With AFQMC, we obtain for tetragonal Be1 Ca3 N2 O1 (#123) a crystal binding energy relative to isolated atoms of 4.739 eV per atom.
Calculations on rhombohedral Ba2 S1 Te1 (#166) with AFQMC yield a crystal binding energy relative to isolated atoms of 4.523 eV per atom.
With AFQMC, we obtain for tetragonal Al2 Ca1 Te4 (#97) a crystal binding energy relative to isolated atoms of 3.556 eV per atom.
Calculations on monoclinic Be2 P3 Sb1 Si2 (#5) with AFQMC yield a crystal binding energy relative to isolated atoms of 4.032 eV per atom.
With AFQMC, we obtain for tetragonal Ca1 Ga2 N4 Si1 (#121) a crystal binding energy relative to isolated atoms of 4.907 eV per atom.
Calculations on SrMgCdH6 (P312) with AFQMC yield a crystal binding energy relative to isolated atoms of 2.226 eV per atom.
With AFQMC, we obtain for orthorhombic Ga1 H4 In1 K2 (#38) a crystal binding energy relative to isolated atoms of 2.301 eV per atom.
In experiments on AlN (P63mc), the cohesive energy is 5.76 eV per atom (heats of formation). With AFQMC, we obtain for zincblende aluminium nitride a crystal binding energy relative to isolated atoms of 5.800 eV per atom.
With AFQMC, we obtain for Ga2BAlN3P (Pm) a crystal binding energy relative to isolated atoms of 4.946 eV per atom.
Calculations on tetragonal Ba1 Br2 Cl2 Sr1 (#99) with AFQMC yield a crystal binding energy relative to isolated atoms of 4.221 eV per atom.
Measurements on LiI (Fm-3m) find a cohesive energy of 544 kJ/mol (sum over several changes of state). With AFQMC, we obtain for LiI (P-3m1) a crystal binding energy relative to isolated atoms of 2.920 eV per atom.
With AFQMC, we obtain for cubic rubidium calcium hydride (#221) a crystal binding energy relative to isolated atoms of 2.434 eV per atom.
With AFQMC, we obtain for AgAlS2 (R-3m) a crystal binding energy relative to isolated atoms of 4.017 eV per atom.
In experiments on SiC (phase not stated), the cohesive energy is 1185 kJ/mol. Calculations on wurtzite carborundum with AFQMC yield a crystal binding energy relative to isolated atoms of 6.481 eV per atom.
Calculations on InS (C2/m) with AFQMC yield a crystal binding energy relative to isolated atoms of 3.501 eV per atom.
Experimentally, SiO2 (amorphous) has a cohesive energy of 1851.5 kJ/mol (298 K, enthalpy of atomisation from thermochemical data). Calculations on trigonal silicon dioxide (#164) with AFQMC yield a crystal binding energy relative to isolated atoms of 6.159 eV per atom.
Calculations on rhombohedral Ca2 Se1 Te1 (#166) with AFQMC yield a crystal binding energy relative to isolated atoms of 4.235 eV per atom.
With AFQMC, we obtain for orthorhombic Ca2 Se3 Sr1 (#71) a crystal binding energy relative to isolated atoms of 4.521 eV per atom.
With AFQMC, we obtain for GeC (P42/mnm) a crystal binding energy relative to isolated atoms of 5.361 eV per atom.
With AFQMC, we obtain for cubic Cs1 Ga1 H4 (#216) a crystal binding energy relative to isolated atoms of 2.454 eV per atom.
With AFQMC, we obtain for trigonal Ga1 In1 S1 Se1 (#156) a crystal binding energy relative to isolated atoms of 3.435 eV per atom.
With AFQMC, we obtain for trigonal Cd1 Cl2 H2 Mg1 O2 (#156) a crystal binding energy relative to isolated atoms of 3.607 eV per atom.
With AFQMC, we obtain for rhombohedral H1 I2 K1 (#166) a crystal binding energy relative to isolated atoms of 2.268 eV per atom.
Calculations on Cd2STe (P3m1) with AFQMC yield a crystal binding energy relative to isolated atoms of 2.523 eV per atom.